Within EAM (force field), the (001) facet of Ti2Ag in I4/mmm (6.0 Å thick film) is found to have a surface energy of 1.64 J m⁻².
The (001) facet of rock-salt YBi in Fm-3m (15.6 Å thick film) was studied in WC (remark: doubtful: it includes the strain energy of another functional's geometry), where its surface energy equals 0.59 J m⁻².
The (010) facet of In2GaAs2Sb in Imm2 (13.1 Å thick film) was studied in PET-MAD-S 1.6 (machine-learned potential), where its surface energy equals 0.58 J m⁻².
Within DFT (PBE), the (0001) facet of Cs in P63/mmc (8.8 Å thick film) is found to have a surface energy of 0.06 J m⁻².
The (001) facet of IrO2 in P42/mnm (6.4 Å thick film) was studied in SevenNet-0 (machine-learned potential), where its surface energy equals 1.51 J m⁻².
Within DFT-LDA, the (100) facet of Si3CGe2 in I-4m2 (5.4 Å thick film) (remark: doubtful: the cell's symmetry or starting geometry may have kept it from a lower structure) is found to have a surface energy of 1.21 J m⁻².
Within DFT (PBE), the (11-20) facet of ordered In0.5Ga0.5Sb in P3m1 (9.1 Å thick film) is found to have a surface energy of 0.30 J m⁻².
The (001) facet of ordered RuGe0.5Si0.5 in P21 (14.5 Å thick film) was studied in DFT-LDA (remark: doubtful: it includes the strain energy of another functional's geometry), where its surface energy equals 2.61 J m⁻².
Within DFT (PBEsol), the (11-20) facet of HfSi in P63/mmc (13.1 Å thick film) (remark: doubtful: it includes the strain energy of another functional's geometry) is found to have a surface energy of 1.82 J m⁻².
The (10-10) surface of AlIn2Ga3As6 in P31m (6.1 Å film) was studied in DFT (PBEsol), where its surface energy equals 0.59 J m⁻².
The (001) facet of Au (10.2 Å thick film) was studied in DFT (PBEsol), where its surface energy equals 1.20 J m⁻². When Au (fcc, Fm-3m) is measured, the mean surface energy is 1.4 J/m² (solid surface tension).
Within DFT (PBE), the (100) facet of TaNbCN in Imm2 (7.5 Å thick film) is found to have a surface energy of 2.70 J m⁻².
The (11-20) facet of ScTlS2 in P63/mmc (3.7 Å thick film) was studied in PET-OMat-S (machine-learned potential), where its surface energy equals 0.31 J m⁻².
Within rVV10, the (11-20) facet of ordered Al0.5In0.5N in R-3m (7.6 Å thick film) (remark: doubtful: it includes the strain energy of another functional's geometry) is found to have a surface energy of 1.88 J m⁻².
The (0001) facet of t-Te (9.9 Å thick film) was studied in DFT-LDA, where its surface energy equals 0.59 J m⁻².
Within revPBE, the (010) facet of Ga3As2Sb in Imm2 (6.2 Å thick film) (remark: doubtful: it includes the strain energy of another functional's geometry) is found to have a surface energy of 0.50 J m⁻².